Within LDA, a freestanding sheet of PtSe8Sn2Zr (C2) (thickness 1 layer) is found to have a calculated smallest direct gap of 0.653 eV.

Within PBEsol, an ordered Sc2In0.5Ga0.5N(11-20) slab (P-6m2) (d_slab = 4.8 Å) is found to have a density of states within about 0.2 eV of the Fermi level of 0.863 states/eV per atom.

Fluorine at the sulfur position in NbS (P3m1) (1 out of 18) was studied in PBEsol, where its density of states within about 0.4 eV of the Fermi level equals 0.605 states/eV per atom.

Within BEEF-vdW, a neutral Zn vacancy (site 2 of 3) in Ca2MgZn4Al3 (P-4m2) (30-atom cell) is found to have a density of states within about 0.4 eV of the Fermi level of 0.454 states/eV per atom.